{"compound": "the reaction Ru(PhEt)(chd)* → Ru(cyclo[CH2CHCHCHCHCH])(PhEt)* + H* on Ru(0001) precovered with 7.5 CO per nm²", "system": "1.59 nm² cell, PhEt: ethylbenzene, chd: 1,3-cyclohexadiene", "method": "harmonic transition-state theory on r²SCAN+rVV10//rev-vdW-DF2", "remark": "the same calculation in rev-vdW-DF2 missed its lab check on clean surfaces' barriers; any barrier to entering the layer is left out; may be too fast, as any rise to the separated fragments isn't counted", "log10 of the probability of reaction per impinging gas molecule at 300 °C, provided the layer does not block it": 0.0}